Calculations on a 2D form of Mo1 S2 (under an in-plane biaxial strain of -2.4%) with RPBE yield a directional harmonic mean hole mass ⟨1/m_h*⟩⁻¹ of 0.634 m0, an energy relative to the unstrained structure of 17.98 meV/atom and a mean in-plane 2D stress (positive = tensile) of -4.223 N/m. With PBE+SOC, we obtain for Te1 Zn1 a calculated E_gap of 0.80 eV. As measured, it has a band gap of 2.25 eV (cubic, 300 K). With rVV10, we obtain for Br1 P1 Sn2 (Amm2, #38) (at p = 1.5 GPa) a volume of 27.1 Å³ per atom. With HSE06 hybrid DFT, we obtain for N1 Nb1 (I41md, #109) a calculated lowest direct bandgap of 1.208 eV. With DFT-LDA, we obtain for Cd1 Mn1 Te2 (R3m, #160) (remark: not the ground state) a largest local spin magnetic moment μ_spin of 4.707 μB and an energy per atom referenced to the Pmn21 structure of -0.97 meV/atom. Calculations on As5 Ga4 In1 (I-4m2, #119) with SevenNet-l3i5 (machine-learned potential) yield a B_0 of 57 GPa. Calculations on Co1 Fe1 Mn1 S4 (Imma, #74) with MACE-MPA-0 (machine-learned potential) (remark: not the ground state; without LO-TO splitting) yield a highest optical phonon frequency at Γ of 335 cm-1. With AM05, we obtain for Al1 Ga1 Sb2 (P-4m2, #115) a wavenumber of the lowest-lying optical phonon at the Brillouin zone centre (negative if imaginary) of 58.74 cm-1.